First-principles data

PBEsol ΔSCF on r2SCAN+rVV10 geometries gives a B atom (bonded to 3 Cl, and to O of the surface) of intact adsorbed BCl3 on SiO2(101) (α-cristobalite, single SiOH: 4.9 nm⁻²) (coverage 0.61 per nm²) (remark: its lab check passed, but had no case like this) a B 1s core-electron binding energy (CEBE) from the adsorbate-free substrate's vacuum level on a scale anchored to one measured line of 198.93 eV.

HSE06 ΔSCF on r2SCAN+rVV10 geometries predicts that a B atom (in BCl2; bonded to 2 Cl, and to N of the surface) of reacted BCl3 (split into BCl2 (on N and Si) and Cl (on Si)) on clean β-Si3N4(0001) surface (coverage 0.67 per nm²) (remark: its lab check passed, but had no case like this; the surface is metastable, as it has a lower form; other products may be lower; less sure, as electrons probably drifted into a level that the hole pulls down) has a B 1s core-electron binding energy (CEBE) from the adsorbate-free substrate's vacuum level on a scale anchored to one measured line of 198.82 eV.